{"formula": "HgC3N2H6Cl2", "sg": "Fddd, orthorhombic", "xc": "HSE06", "theoretical Eg [eV]": 3.8}